Calculated properties

Crystal  Symmetry  System  Method  Remark  Result
zirconium nitride (ZrN)  No. 225  La dissolved, chemical potentials bounded by the elemental phases or spontaneous vacancy formation, competing compounds not considered  RPBE on r2SCAN geometries  the same calculation in r2SCAN missed its lab check  equilibrium Ea for Zr-vacancy-assisted diffusion from the ground-state site, Zr-rich 5.83 eV; activation energy for Zr-vacancy-mediated diffusion at equilibrium under N-rich conditions, referenced to the most stable site 3.86 eV
zirconium carbide (ZrC)  No. 225  Re dissolved, chemical potentials bounded by the elemental phases or spontaneous vacancy formation, competing compounds not considered  r2SCAN meta-GGA  this method missed its lab check; this route is in doubt  equilibrium Ea for Zr-vacancy-assisted diffusion from the ground-state site, Zr-rich 11.26 eV; activation energy for Zr-vacancy-mediated diffusion at equilibrium under C-rich conditions, referenced to the most stable site 10.11 eV